crystal & symmetry & case & method & remark & surface energy [J/m²] \\
\hline
MgHg₂ZnS₄(112̄0) surface & R3m & 4.0 Å slab & AM05 & doubtful: it includes the strain energy of another functional's geometry & 0.29 \\
Sc₄InGaN₂(112̄0) surface & P6̄m2 & 6.4 Å slab & HISS & doubtful: it includes the strain energy of another functional's geometry & 1.49 \\